DFT results

Q: What does r2SCAN give for ScKO2 in R-3m, no. 166?
A: The density is 3.54 g/cm³ and the cohesive energy is 5.66 eV/atom.
Experimentally, it has a density of 3.46 g/cm³ (α-NaFeO2 type, powder).

Task: estimate the r2SCAN+rVV10 result for NiCs2Se16 in P-4b2, no. 117.
Answer: density 4.77 g/cm³, energy above competing phases -1 meV/atom and cohesive energy 2.95 eV/atom

Q: What does r2SCAN give for Mg11Ba2Tl2Sb2F34 in P-1, no. 2?
A: The density is 4.62 g/cm³, the energy above competing phases is 38 meV/atom and the cohesive energy is 4.71 eV/atom.

Q: What does r2SCAN give for Ta16B15 in Imm2, no. 44?
A: The density is 14.15 g/cm³, the energy above competing phases is 48 meV/atom, the cohesive energy is 7.92 eV/atom and the states at Fermi level is 0.23 per eV per atom.

Q: What does r2SCAN+D4 give for Si2Te in Cmcm, no. 63?
A: The density is 3.91 g/cm³, the energy above competing phases is 56 meV/atom and the states at Fermi level is 0.07 per eV per atom.

Q: What does r2SCAN+U give for TiNiCu2O4 in P2/m, no. 10?
A: The density is 5.51 g/cm³ and the energy above competing phases is 15 meV/atom.
Experiment gives TiNiCu2O4 (CuFeO2 type, R-3m) a density of 5.48 g/cm³ (X-ray density).

Q: What does PBEsol give for CaY3Si8 in P6/mmm?
A: The density is 3.91 g/cm³, the energy above competing phases is 72 meV/atom and the states at Fermi level is 0.55 per eV per atom.

Q: What does r2SCAN give for ScAl5N4 in P3m1?
A: The density is 3.10 g/cm³, the cohesive energy is 5.35 eV/atom and the states at Fermi level is 0.136 per eV per atom.

Task: estimate the r2SCAN+rVV10 result for Bi2Ca3Te6 in P2/m, no. 10.
Answer: density 5.71 g/cm³ and cohesive energy 3.59 eV/atom

Task: estimate the r2SCAN+D4 result for GaGeTe3 in R3m, no. 160.
Answer: density 5.79 g/cm³, energy above competing phases 88 meV/atom and states at Fermi level 0.48 per eV per atom

Q: What does r2SCAN give for HfLuCN in R3m, no. 160?
A: The density is 12.20 g/cm³, the cohesive energy is 7.25 eV/atom and the states at Fermi level is 0.08 per eV per atom.

Task: estimate the r2SCAN+U result for Ni2NaK3O4 in C2/m, no. 12.
Answer: density 2.92 g/cm³ and energy above competing phases 42 meV/atom